Computed values

| Formula | Space group | Case | experiment | Functional | Result |
|---|---|---|---|---|---|
| O₆Si₂Ti | C2 | - | - | DFT (PBE) | density 2.405 g/cm³; average nearest-neighbor distance ⟨d_NN⟩ 1.651 Å; lattice constant a 9.475 Å; b-axis lattice constant 5.055 Å; lattice constant c 5.769 Å; β angle of the conventional unit cell 91.20 degrees |
| Ge₂Pd₃Si₂Zr | Pm | - | - | r2SCAN meta-GGA | density 7.668 g/cm³; average nearest-neighbor distance ⟨d_NN⟩ 2.531 Å; lattice constant a 5.966 Å; b-axis lattice constant 3.316 Å; lattice constant c 6.700 Å; β angle of the conventional unit cell 91.65 degrees |
| Nb5MoC3P3 | P3m1 | - | - | r2SCAN meta-GGA | density 7.106 g/cm³; average nearest-neighbor distance ⟨d_NN⟩ 2.302 Å; lattice constant a 3.173 Å; lattice constant c 18.47 Å; avg. NN distance at the P site (6 neighbors) 2.579 Å |
| Pb3Zn3S5Te | P3m1 | - | - | r2SCAN meta-GGA | density 5.459 g/cm³; average nearest-neighbor distance ⟨d_NN⟩ 2.500 Å; lattice constant a 4.028 Å; lattice constant c 23.94 Å; avg. NN distance at the Pb site (4 neighbors) 2.899 Å |
| CdZnS2 | P3m1 | - | - | DFT (PBEsol) | density 4.588 g/cm³; average nearest-neighbor distance ⟨d_NN⟩ 2.372 Å; lattice constant a 3.935 Å; lattice constant c 6.528 Å; shortest Cd–X distance (X any atom) 2.484 Å |
| Pt | Fm3̄m | - | density 21450 kg/m³, or 21.45 g/cm³ (cubic, 293 K), a = 3.923 Å (face-centered cubic) | DFT (PBE) | density 20.73 g/cm³; average nearest-neighbor distance ⟨d_NN⟩ 2.806 Å; lattice constant a 3.969 Å; avg. NN distance at the Pt site (12 neighbors) 2.806 Å |
| Y2Ga2AlInN6 | P1 | P1 order with 50% unlike pairs | - | DFT (PBE) | density 5.345 g/cm³; average nearest-neighbor distance ⟨d_NN⟩ 2.011 Å; lattice constant a 6.050 Å; b-axis lattice constant 8.050 Å; lattice constant c 8.056 Å |
| spinel CoNi2S4 | Fd-3m | +1.2% biaxial strain in the (001) plane | - | DFT (PBEsol) | density 5.054 g/cm³; average nearest-neighbor distance ⟨d_NN⟩ 2.152 Å; d_min(Co–first shell) 2.112 Å; longest Co–neighbour distance in the first coordination sphere 2.112 Å; perpendicular strain ε_⊥ along the (001) normal -0.930 % |
| Al₅InN₆ | R32 | - | - | DFT (PBE) | density 4.247 g/cm³; average nearest-neighbor distance ⟨d_NN⟩ 1.922 Å; lattice constant a 5.851 Å; lattice constant c 13.21 Å; avg. NN distance at the In site (5 neighbors) 2.182 Å |
| GaP₂Y | P3m1 | - | - | DFT (PBEsol) | density 3.643 g/cm³; average nearest-neighbor distance ⟨d_NN⟩ 2.450 Å; lattice constant a 4.074 Å; lattice constant c 6.997 Å; avg. NN distance at the Y site (4 neighbors) 2.653 Å |
| RbRe2O6 | Fd-3m | - | - | DFT (PBEsol) | density 6.845 g/cm³; average nearest-neighbor distance ⟨d_NN⟩ 2.063 Å; lattice constant a 10.24 Å; avg. NN distance at the Re site (6 neighbors) 1.921 Å |
| GeSi | P6₃/mmc | - | - | DFT (PBE) | density 4.572 g/cm³; average nearest-neighbor distance ⟨d_NN⟩ 2.636 Å; lattice constant a 3.779 Å; lattice constant c 5.914 Å; shortest Si–X distance (X any atom) 2.636 Å |
| AlInN₃Sc | P3m1 | - | - | DFT (PBEsol) | density 4.739 g/cm³; average nearest-neighbor distance ⟨d_NN⟩ 2.000 Å; lattice constant a 3.386 Å; lattice constant c 16.15 Å; avg. NN distance at the Sc site (4 neighbors) 2.066 Å |
| N₂VW | Pmm2 | - | - | r2SCAN meta-GGA | density 11.56 g/cm³; average nearest-neighbor distance ⟨d_NN⟩ 2.119 Å; lattice constant a 2.760 Å; b-axis lattice constant 2.817 Å; lattice constant c 4.854 Å; avg. NN distance at the W site (6 neighbors) 2.144 Å |
| GaIn₂N₃ | Cmcm | - | - | r2SCAN+rVV10 | density 7.013 g/cm³; average nearest-neighbor distance ⟨d_NN⟩ 2.042 Å; lattice constant a 3.553 Å; b-axis lattice constant 18.89 Å; lattice constant c 4.819 Å; avg. NN distance at the In site (3 neighbors) 2.143 Å |
| BaO₃Sn | Pm3̄m | at 8 gigapascals | BaO3Sn (cubic perovskite, Pm-3m) at ambient pressure: density 7.23 g/cm³ (calculated from measured lattice constant) | DFT (PBEsol) | density 7.488 g/cm³; average nearest-neighbor distance ⟨d_NN⟩ 2.204 Å; avg. NN distance at the Sn site (6 neighbors) 2.035 Å |
| AgCo₂Ni | P4mm | - | - | DFT (PBE) | density 9.345 g/cm³; average nearest-neighbor distance ⟨d_NN⟩ 2.488 Å; lattice constant a 2.641 Å; lattice constant c 7.248 Å; avg. NN distance at the Ag site (12 neighbors) 2.726 Å |
| Mn5FeSn2 | Amm2 | - | - | r2SCAN meta-GGA | density 7.356 g/cm³; average nearest-neighbor distance ⟨d_NN⟩ 2.757 Å; lattice constant a 4.550 Å; b-axis lattice constant 5.745 Å; lattice constant c 9.809 Å; avg. NN distance at the Sn site (12 neighbors) 2.845 Å |
| La₂NiO₆Ru | P4/mmm | - | - | DFT (PBEsol) | density 7.659 g/cm³; average nearest-neighbor distance ⟨d_NN⟩ 2.062 Å; lattice constant a 3.826 Å; lattice constant c 7.902 Å; avg. NN distance at the Ru site (6 neighbors) 1.946 Å |
| Fe2Co3Pd3 | Pmmm | - | - | DFT (PBE) | density 9.726 g/cm³; average nearest-neighbor distance ⟨d_NN⟩ 2.579 Å; lattice constant a 3.712 Å; b-axis lattice constant 3.767 Å; lattice constant c 7.421 Å; avg. NN distance at the Pd site (12 neighbors) 2.652 Å |
| TaSiC2 | P3m1 | P3m1 order with 38% unlike pairs | - | DFT (PBEsol) | density 7.940 g/cm³; average nearest-neighbor distance ⟨d_NN⟩ 1.961 Å; lattice constant a 3.206 Å; lattice constant c 21.91 Å |
| Li₂NbO₆Ta | C2/c | - | - | DFT-LDA | density 5.587 g/cm³; average nearest-neighbor distance ⟨d_NN⟩ 1.969 Å; lattice constant a 4.992 Å; b-axis lattice constant 9.522 Å; lattice constant c 9.864 Å; β angle of the conventional unit cell 103.3 degrees |
| ScAlO3 | R32 | - | ScAlO3 (perovskite, Pnma): density 4.28 g/cm³ | DFT (PBEsol) | density 3.986 g/cm³; average nearest-neighbor distance ⟨d_NN⟩ 1.952 Å; lattice constant a 5.056 Å; lattice constant c 13.54 Å; avg. NN distance at the Al site (6 neighbors) 1.949 Å |
| CCr₂N | R3̄m | AFM, alternating (112̄0) planes | - | DFT (PBEsol) | density 6.480 g/cm³; average nearest-neighbor distance ⟨d_NN⟩ 1.996 Å |